{"compound": "WSe2 (2H polytype, P63/mmc) containing 6.7×10²⁰ O atoms per cm³ on 2.08% of its Se lattice sites", "system": "3D bulk layered phase, charge-neutral ordered dopants, undoped r2SCAN+rVV10 cell, 3m dopant site", "method": "r2SCAN+rVV10", "remark": "not checked against measurements", "mean nearest-neighbor distance of O [Å]": 2.078, "displacement of O from the lattice site [Å]": 0.67, "mean nearest-neighbor distance of the replaced atom in the undoped host [Å]": 2.533}
{"compound": "bulk SiGe (F-43m) in which O substitutes for 6.25% of the Ge (N_O = 1.5×10²¹ cm⁻³)", "system": "ordered alloy, periodic array of neutral dopants, at the undoped r2SCAN lattice, site symmetry mm2", "method": "r2SCAN", "remark": "not checked against measurements; the host is distorted throughout the cell", "mean nearest-neighbor distance of O [Å]": 2.389, "shortest nearest-neighbor distance of O [Å]": 1.684, "longest nearest-neighbor distance of O [Å]": 3.094, "displacement of O from the lattice site [Å]": 1.18, "mean nearest-neighbor distance of the replaced atom in the undoped host [Å]": 2.402, "mean linear lattice strain if the cell were freed [%]": -0.803}